IrMnZnO6 (P-31c) was studied in HSE06 hybrid DFT, where its maximum absolute site-projected moment within Mn spheres equals 2.58 μ_B, its maximum absolute site-projected moment within Ir spheres equals 1.14 μ_B and its maximum absolute site-projected moment within O spheres equals 0.18 μ_B.
Within HSE06 hybrid DFT, MnSrCl5 (C2/c) is found to have a maximum absolute site-projected moment within Mn spheres of 3.71 μ_B.